## bare Ru(0001), reaction Si(OH)(OtBu)3 → C12H27O4Si* + H* (by O-H scission; Si(OH)(OtBu)3 = tris(tert-butoxy)(hydroxy)silane) at a full inhibitor layer of (dimethylamino)trimethylsilane (bound by SiMe3(NMe2) → SiC5H14N* + ½ H2; 1.9 per nm²), less one molecule per cell,, 1.57 nm² cell
rev-vdW-DF2//r²SCAN+rVV10 results
remark: not checked against measurements
reaction energy from the separated reactants to the adsorbed products: -1.01 eV

## amorphous Si3N4 with 4.3 NH2 and 4.3 NH per nm², carrying the product of N-H* + Ru(cymene)(chd) → N-Ru(cymene)(chd·H)*, reaction Ru(cymene)(chd·H)* + H2 → RuH(cymene)* + chd·H2, 1.16 nm² periodic slab model
ωB97M-V//r²SCAN+rVV10 results
remark: not checked against measurements; its edge-sharing tetrahedra may be unusually reactive; one patch of a glass that a learned potential made; the reference surface relaxed to a lower form; the slab has a lower form; the surface rearranged as it relaxed
reaction energy between isolated reactants and isolated products: 1.14 eV

## clean (110) surface of molybdenum, reaction [C6H13S]* + MoCl5 → Cl* + [C6H13S]MoCl4* at a full inhibitor layer of hexanethiol (bound by HexSH → C6H13S* + ½ H2; 5.9 per nm²), less one molecule per cell,, 1.54 nm² periodic slab model
r²SCAN+rVV10 results
remark: not checked against measurements; the reference layer relaxed to a lower form
reaction energy from the separated reactants to the adsorbed products: -4.48 eV

## amorphous HfO2 with 6.7 OH per nm², reaction O-H* + ZrCp(NMe2)3 → O-Zr(C5H5)(NMe2)2* + HNMe2 (ZrCp(NMe2)3 = (cyclopentadienyl)tris(dimethylamido)zirconium) at a full inhibitor layer of butanethiol (bound by BuSH + OH* → C4H9S* + H2O; 3.3 per nm²), less one molecule per cell,, 1.19 nm² cell
HSE06-D3(BJ)//r²SCAN+rVV10 results
remark: not checked against measurements; one patch of a glass that a learned potential made
reaction energy from the separated reactants to the adsorbed products: -1.47 eV

## bare TiN(100), reaction Ru(acac)2(CO)2 → C12H13O6Ru* + H* (by C-H scission, with the H going to the surface's N; Ru(acac)2(CO)2 = bis(acetylacetonato)dicarbonylruthenium) at a full inhibitor layer of aniline (bound by aniline → C6H6N* + ½ H2; 4.5 per nm²), less one molecule per cell,, 1.78 nm² cell
rev-vdW-DF2//r²SCAN+rVV10 results
remark: not checked against measurements
reaction energy from the separated reactants to the adsorbed products: 1.30 eV

## OH-terminated amorphous SiO2 (4.1 OH nm⁻²), reaction O-[C3H9Si]* + GaMe3 → O-GaMe2* + [C3H9Si]Me (GaMe3 = trimethylgallium) at a full inhibitor layer of (dimethylamino)trimethylsilane (bound by SiMe3(NMe2) + H* → SiC3H9* + C2H7N; 2.8 per nm²), less one molecule per cell,, 1.45 nm² periodic slab model
r²SCAN+rVV10 results
remark: not checked against measurements; includes a rearrangement of the surface; one patch of a glass that a learned potential made; the slab has a lower form
reaction energy from the separated reactants to the adsorbed products: -0.22 eV
reaction energy between isolated reactants and isolated products: -0.05 eV

## bare NiSi(010), in the setting Pnma, whose b is the shortest axis, reaction RuCp2 → C10H9Ru* + H* (by C-H scission; RuCp2 = bis(cyclopentadienyl)ruthenium), 1.13 nm² cell
optB88-vdW//r²SCAN+rVV10 results
remark: not checked against measurements; the slab has a lower form
reaction energy from the separated reactants to the adsorbed products: -1.41 eV

## clean (0001) surface of cobalt, reaction CoCp(CO)2 → Co(CO)2* + C5H5* (CoCp(CO)2 = dicarbonyl(cyclopentadienyl)cobalt) at a full inhibitor layer of acetylacetone (enol) (bound by Hacac → C5H7O2* + ½ H2; 2.7 per nm²), less one molecule per cell,, 1.47 nm² periodic slab model
r²SCAN+rVV10 results
remark: not checked against measurements; other bonds change too
reaction energy from the separated reactants to the adsorbed products: -1.55 eV